Bi2S6O21 in P-1, interstitial Cu by r2SCAN+rVV10 with HSE06 band edges (remark: further charges may be stable) → unpaired electron count at charge +3 0.00, unpaired electron count at charge +2 1, unpaired electron count at charge +1 0.00, unpaired electron count at charge -1 0.00
potassium silver sulfide (KAg5S3) in P-62c, hexagonal, N dopant on a S site (N_S), Wyckoff site 6h, x = 0.45, y = 0.22, z = 0.25 by r2SCAN with HSE06 band edges → unpaired electron count at charge +1 0.00, unpaired electron count at charge 0 1, unpaired electron count at charge -1 0.00
La3BO3N2 in Pnma, O vacancy, site 4c at 0.4 0.25 0.42 by r2SCAN with HSE06 band edges (remark: further charges may be stable) → unpaired electron count at charge +2 0.00, unpaired electron count at charge +1 1, unpaired electron count at charge 0 0.00
BiCdS2Br in C2/m, monoclinic, F dopant on a S site (F_S), atomic position 4i: 0.36, 0, 0.95 by r2SCAN with HSE06 band edges → unpaired electron count at charge +1 0.00, unpaired electron count at charge 0 1, unpaired electron count at charge -1 0.00